| Compound | Space group | Case | Theory | Remark | Result |
|---|---|---|---|---|---|
| cubic Cr (elemental chromium) | Im-3m, #229 | - | PBEsol+DMFT | - | largest lasting moment of a d shell in the paramagnet 0.135 μB; largest instantaneous moment of a d shell 1.926 μB |
| tetragonal Nb-V-Au compound Nb₂VAu₂ | I4/mmm, #139 | neutral Nb-on-vanadium antisite, 25-site supercell, all Δμ = 0 relative to the elemental phases | r²SCAN+SOC | doubtful: it includes the strain energy of another functional's geometry | defect formation energy -0.13 eV |